Co_Si substitution at the CSL Σ5 (210)[001] symmetric tilt boundary in CaF2-structured NiSi2, one solute per 1.30 nm² of GB, occupying the most loosely packed Si site
functional: r²SCAN
remark: not checked against measurements
impurity segregation energy with respect to a substitutional lattice site in bulk NiSi2 (negative if bound): 0.03 eV